Crystal & Space group & Case & expt. & Method & Remark & Result \\
\hline
Ta2ZrTiGe2 & I4mm, #107 & - & - & PET-MAD-S 1.6 (machine-learned potential) & without LO-TO splitting & top zone-centre optical mode 252 1/cm \\
AlYF6 & Fm-3m, #225 & - & - & DFT-LDA & - & mean atomic volume 15 Å^3/atom \\
IrNbHfTi & F-43m, #216 & - & - & r2SCAN meta-GGA & - & enthalpy of formation -0.5 eV atom⁻¹ \\
trirutile Bi2MgO6 & - & ε = +3% along [001], all other strain components zero & Bi2MgO6 (P42/mnm): band gap 1.8 eV (approximate, n-type conducting) & HSE06 hybrid DFT & - & theoretical min. direct gap 0.734 eV \\
Sc2CH2 & P-3m1, #164 & - & - & r2SCAN meta-GGA & - & unit cell dimension a 3.364 Å; length of lattice vector c 5.499 Å; theoretical density 3.203 g/cc; average nearest-neighbor distance 2.159 Å; minimum first-shell coordination distance d_min of Sc 2.123 Å; longest Sc–neighbour distance in the first coordination sphere 2.302 Å \\
Sn2Rh & Fm-3m, #225 & - & - & WC & - & electronic density of states near the Fermi level (within about 0.2 eV) 0.394 states/eV per atom; average Fermi velocity 8.293 10⁵ m/s \\
CuSn2 & C2/c, #15 & - & - & r2SCAN meta-GGA & - & theoretical density 7.563 g/cc; average nearest-neighbor distance 2.616 Å; unit cell dimension a 6.622 Å; unit cell dimension b 11.50 Å; length of lattice vector c 4.312 Å; conventional unit cell angle β 126.4 degrees \\
ZnTiF6 & Fm-3m & +1.5% biaxial strain in the (001) plane & - & r2SCAN50 & - & theoretical bandgap 10.9 eV \\
Zn2CdBeS4 & R3m, #160 & +3% equibiaxial strain in (0001) & - & optB88-vdW & - & theoretical min. direct gap 1.745 eV \\
Sn2PbMgTe4 & P2/m, #10 & +1.5% equibiaxial strain in (001) & - & r2SCAN meta-GGA & - & mean atomic volume 32 Å^3/atom \\
InZnMo4C2 & P-6m2, #187 & - & - & r2SCAN meta-GGA & - & enthalpy of formation 0.0 eV atom⁻¹ \\
AlPt3 & Fm-3m, #225 & - & - & HSE06 hybrid DFT & - & lowest q = 0 optical phonon frequency ν_opt (minus sign if imaginary) 73.79 1/cm \\
AgPd2W & P4/mmm, #123 & - & - & LDA+SOC & - & electronic density of states near the Fermi level (within about 0.2 eV) 0.493 states/eV per atom; average Fermi velocity 5.205 10⁵ m/s \\
Pb4SnS5 & I4/mmm & - & - & HSE06 hybrid DFT & - & mean atomic volume 26 Å^3/atom \\
AgScMg2 & P4mm, #99 & same cell size and shape as Mg2ScCu & - & HSE06 hybrid DFT & - & electronic density of states near the Fermi level (within about 0.2 eV) 0.391 states/eV per atom; average Fermi velocity 8.114 10⁵ m/s \\
Bi2InGa & R3m, #160 & - & - & r2SCAN meta-GGA & - & theoretical density 7.081 g/cc; average nearest-neighbor distance 2.797 Å; unit cell dimension a 4.637 Å; length of lattice vector c 22.76 Å; mean In-site bond distance (CN = 4) 2.894 Å \\
CuBa2O2F2 & I4/mmm, #139 & - & - & DFT (PBEsol) & without LO-TO splitting & top zone-centre optical mode 541 1/cm \\
sulphur dioxide & P2_12_12_1, #19 & +1.5% shear, axes [001] and [010] & - & HSE06+D3 & - & theoretical bandgap 4.5 eV \\
Zr2ZnGa3 & R-3m & - & - & vdW-DF2 & - & mean atomic volume 18 Å^3/atom \\
Ti3Cu & Fm-3m & on the lattice of Ti3Ir & - & HSE06 hybrid DFT & doubtful: the cells may be in different spin or electronic states, so their differences needn't come from the stated change & electronic density of states near the Fermi level (within about 0.2 eV) 0.380 states/eV per atom \\
AgBa2 & I4/mcm, #140 & same cell size and shape as Ca2Ag & - & DFT (PBEsol) & - & lowest q = 0 optical phonon frequency ν_opt (minus sign if imaginary) -36.36 1/cm \\
Ag2CaS2 & P-3m1, #164 & - & - & r2SCAN meta-GGA & without LO-TO splitting & top zone-centre optical mode 259 1/cm \\
InLiMg2S4 & I-42m, #121 & - & - & MACE-MPA-0 (machine-learned potential) & - & mean atomic volume 23 Å^3/atom \\
Ag2GeMoN4 & I-4, #82 & - & - & RPA@r2SCAN & - & enthalpy of formation 0.2 eV atom⁻¹ \\